r2SCAN+rVV10 predicts that the etch step (*Si)3SiF + HF(g) → (*Si)2SiF2 + *SiH (HF breaking the Si-Si back bond) on H-terminated Si(111) with one H per top-layer Si atom (1.15 nm² cell) has a r(Si-F) at the TS, bond formed of 1.88 angstrom, a r(Si-H) at the TS, bond formed of 1.79 angstrom, a r(F-H) at the TS, bond broken of 1.14 angstrom, a Si-Si distance at the transition state, a bond that the reaction breaks of 2.75 angstrom and a lower bound for the TS imaginary mode (magnitude) of 826 cm-1.
r2SCAN+rVV10 gives the etch step (*N)2(*NH)SiCl + HF(g) → (*N)2SiClF···*NH2 (HF adding across the Si-N back bond (to *NH)) on β-Si3N4(0001) (NH2: 6.0 nm⁻², NH: 6.0 nm⁻²) (1.50 nm² cell) a Si-F distance at the transition state (a bond that the reaction forms) of 2.27 Å, a N-H distance at the transition state (a bond that the reaction forms) of 1.06 Å, a scissile F–H bond length in the transition structure of 1.49 angstrom and a lower-bound value of the transition structure's imaginary frequency of 317 cm-1.
r2SCAN+rVV10 gives the etch step (*O)2(*S)SiF + HF(g) + HF(g) → (*O)2SiF2 + *SH + HF(g) (HF breaking the Si-S back bond, with a second HF as the proton's relay; S in place of one of the site's O neighbours) on α-cristobalite SiO2(101) surface with 4.9 single silanols/nm² (1.63 nm² cell) a Si-F distance at the transition state (a bond that the reaction forms) of 1.94 Å, a F-H distance at the transition state (a bond that the reaction forms) of 1.13 Å, a S-H distance at the transition state (a bond that the reaction forms) of 1.59 Å, a F-H distance at the transition state (a bond that the reaction breaks, shorter of two) of 1.15 Å, a F-H distance at the transition state (a bond that the reaction breaks, longer of two) of 1.20 Å and a scissile Si–S bond length in the transition structure of 2.22 angstrom.
r2SCAN+rVV10 gives the etch step (*Si)2SiF2 + HF(g) + H2O(g) → (*Si)SiF3 + *SiH + H2O(g) (HF breaking the Si-Si back bond, with H2O as the proton's relay; once the site has reacted with 1 HF) on hydrogen-passivated Si0.5Ge0.5(100)-2×1 surface with a single H bonded to every dimer atom (at the Si that starts bonded to F at 1.60, F at 1.61, Si at 2.34 and Si at 2.35 Å, whose 2.35 Å bond breaks, 1.22 nm² cell) (remark: one random arrangement of the alloy) a Si-F distance at the transition state (a bond that the reaction forms) of 1.63 Å, a O-H distance at the transition state (a bond that the reaction forms) of 0.99 Å, a Si-H distance at the transition state (a bond that the reaction forms) of 2.03 Å, a scissile F–H bond length in the transition structure of 2.72 angstrom, a scissile O–H bond length in the transition structure of 1.08 angstrom and a TS bond distance of the Si–Si bond cleaved in the reaction of 2.88 angstrom.